{"compound": "bare CoSi2(111), ending in a Si-Co-Si trilayer", "system": "surface Si atom (bonded to 4 Co and Si, and to Ti of the adsorbate; 1.5 Å below the adsorbate-free surface's top heavy atom) beside reacted TiCl4 (split into Cl3Ti (on Co and Si) and Cl (on Co and Si)), coverage 0.91 per nm²", "method": "r2SCAN ΔSCF on r2SCAN+rVV10 geometries", "remark": "its lab check passed, but had no case like this; other products may be lower", "core-level Si 2p3/2 binding energy (from the Fermi level, calibrated to one measured line) [eV]": 99.53, "core-level Si 2p3/2 binding-energy shift (relative to the substrate's own line) [eV]": 0.14, "initial-state part of the Si 2p3/2 shift (relative to the substrate's own line) [eV]": 0.15, "final-state (screening) part of the Si 2p3/2 shift (relative to the substrate's own line) [eV]": -0.01}
{"compound": "the reaction CHCHCH* → C2H2* + CH* on Si-terminated NiSi2(111)", "method": "harmonic transition-state theory on r2SCAN+rVV10//rev-vdW-DF2", "remark": "the same calculation in rev-vdW-DF2 missed its lab check on barriers", "log10 of the forward rate constant in s⁻¹ (200 °C)": -14.3, "log10 of the forward rate constant in s⁻¹ (300 °C)": -9.5, "log10 of the forward rate constant in s⁻¹ (400 °C)": -6.1, "log10 of the backward rate constant in s⁻¹ (300 °C, per site at unit coverages)": 1.7}
{"compound": "wurtzite GaN", "space_group": "P6_3mc, #186", "system": "As substitutional on N paired with a H interstitial (As_N–H_i), charge +1, Cs symmetry, local vibrational mode: the 3rd highest of 4, a bend or wag of H across its bond to N", "method": "HSE06 at r2SCAN's lattice", "harmonic wavenumber (72-site cell, one k-point) [cm-1]": 807}
{"compound": "4H-SiC", "space_group": "P6_3mc, #186", "system": "Ti substitutional on Si paired with the C vacancy (Ti_Si–V_C), 4H polytype, charge -1, spin 1/2, on the hexagonal site of C and the quasi-cubic site of Si, about Cs symmetry, nucleus: C with 4 Si at 1.88 to 1.93 Å, 3.42 Å from the atom with the most spin, mean of 2 alike", "method": "HSE", "principal ¹³C hyperfine value (smallest in size) [MHz]": 41.4, "principal ¹³C hyperfine value (middle in size) [MHz]": 41.7, "principal ¹³C hyperfine value (largest in size) [MHz]": 59.1, "core-polarization part of the isotropic ¹³C hyperfine coupling [MHz]": -5.46}
{"compound": "amorphous SiO2 surface with an OH density of 4.1 nm⁻²", "system": "reaction O-H* + Ru(tmm)(CO)3 → O-Ru(CO)3(tmm·H)* (Ru(tmm)(CO)3 = tricarbonyl(trimethylenemethane)ruthenium) at a full inhibitor layer of butanoic acid (bound by nPrCOOH + OH* → C4H7O2* + H2O; 3.4 per nm²), less one molecule per cell,, 1.45 nm² surface unit cell", "method": "r2SCAN+rVV10", "remark": "an unconfirmed saddle; one patch of a glass that a learned potential made; the slab has a lower form", "reacting H-C distance at the transition state [Å]": 1.23, "reacting Ru-O distance at the transition state [Å]": 3.20, "reacting O-H distance at the transition state [Å]": 1.60, "reacting Ru-C distance at the transition state [Å]": 2.42}
{"compound": "amorphous InGaZnO4 with 6.9 OH per nm²", "system": "C atom (bonded to 2 C and N) of intact adsorbed aniline, coverage 0.86 per nm²", "method": "PBEsol ΔSCF on r2SCAN+rVV10 geometries", "remark": "its lab check passed, but had no case like this; one small patch, and a learned potential made the glass; the surface is metastable, as it has a lower form", "core-level C 1s binding energy (from the vacuum level of the adsorbate-free surface, calibrated to one measured line) [eV]": 291.02}
{"compound": "neutral loss of NH3 on electron ionization of gaseous LaCl3(NH3) (products: LaCl3⁺ + NH3 + 2 e⁻)", "method": "PBE0-D3(BJ)//ωB97X-D3(BJ)", "remark": "not checked against measurements", "thermochemical threshold energy at 0 K [eV]": 11.17}
{"compound": "CH2C(CH)NH2* → CH2C(C)NH2* + H* on the Mo/N-terminated β-Mo2N(001) surface", "method": "harmonic transition-state theory on rev-vdW-DF2", "remark": "this method missed its lab check on barriers; the program warned about an electronic state", "log10 of the forward rate constant in s⁻¹ (200 °C)": 10.5, "log10 of the forward rate constant in s⁻¹ (300 °C)": 11.0, "log10 of the forward rate constant in s⁻¹ (400 °C)": 11.3, "log10 of the backward rate constant in s⁻¹ (300 °C, per site at unit coverages)": 9.1}